With r2SCAN, we obtain for La$_{2}$RhAuC in P4/mmm a number of electrons in occupied 5d states per La atom of 2.0, a centre of gravity of the occupied La 5d states with respect to the Fermi energy of -2.60 eV, a number of electrons in occupied 4f states per La atom of 0.2, a centre of gravity of the occupied La 4f states with respect to the Fermi energy of -2.24 eV, a number of electrons in occupied 4d states per Rh atom of 8.0 and a centre of gravity of the occupied Rh 4d states with respect to the Fermi energy of -2.94 eV.
With r2SCAN, we obtain for TaW$_{3}$ in Cmcm a spectral reflectance R(λ) at 450 nm of 52 %, a spectral reflectance R(λ) at 550 nm of 52 %, a spectral reflectance R(λ) at 633 nm of 59 % and a spectral reflectance R(λ) at 650 nm of 61 %.